Computed values

At the B1WC level, Li₄SSe (space group P4/mmm) shows a calculated band gap of 3.8 eV.
According to r2SCAN+D3(BJ), ZnTa2O6 (space group P42/mnm) (+1.5% uniaxial strain along [001]) has a mean electronic relative permittivity of 5.132, a long-wavelength refractive index (mean over directions) of 2.265 and a birefringence (extraordinary less ordinary index) of 0.087.
According to HSE06, AlIn₂Sc₂N₅ (space group R3m) (at 2 GPa) has a calculated smallest direct gap of 3.467 eV.
According to r²SCAN, Zn₄HgSe₂Te₃ (space group R3m) (remark: without LO-TO splitting) has a top optical phonon of 218 cm-1.
According to r²SCAN, MgCdTe2 (space group P-4m2) has a volume of 34 Å³/atom.
According to HSE06, HgZnSeTe (space group Cm) has a volume of 29 Å³/atom.
According to WC, AlSc₃N₄ (space group Pm3̄m) (at 4 GPa) has a calculated smallest direct gap of 0.297 eV.
According to PBEsol+SOC, Bi₂Fe (space group Pnnm) has a net moment of 0.6 μB/atom.